First-principles data

With optB88-vdW//r2SCAN+rVV10, we obtain for the reaction [C2H4S2]H* + Hf(NMe2)4 → [C2H4S2]Hf(NMe2)3* + HNMe2 (Hf(NMe2)4 = tetrakis(dimethylamido)hafnium) at a full inhibitor layer of 1,2-ethanedithiol (bound by ethanedithiol + OH* → C2H5S2* + H2O; 3.3 per nm²) on amorphous HfO2 with 6.7 OH per 100 Å² of surface (1.19 nm² cell) (remark: not checked against measurements; one patch of a glass that a learned potential made) a transition-state energy relative to the separated reactants of -0.71 eV, a transition-state energy relative to the adsorbed state of 0.34 eV, an E(adsorbed products) − E(separated reactants) of -1.82 eV and a reaction energy from the separated reactants to the separated products of -0.96 eV.

With r2SCAN+rVV10, we obtain for the reaction O-H* + RuCpEt(CO)2 → O-Ru(C5H5)(CO)2* + C2H6 (RuCpEt(CO)2 = dicarbonyl(cyclopentadienyl)(ethyl)ruthenium) at a full inhibitor layer of acetic acid (bound by AcOH + OH* → C2H3O2* + H2O; 3.4 per nm²), less one molecule per cell, on amorphous SiO2 with 4.1 OH per 100 Å² of surface (1.45 nm² cell) (remark: not checked against measurements; one patch of a glass that a learned potential made; the slab has a lower form) a transition-state energy relative to the separated reactants of 0.97 eV, a transition-state energy relative to the adsorbed state of 1.71 eV, an increase in TS energy caused by the inhibitor, relative to the uninhibited surface, each at its best site of 0.85 eV, an E(adsorbed products) − E(separated reactants) of -0.69 eV and a reaction energy from the separated reactants to the separated products of -0.39 eV.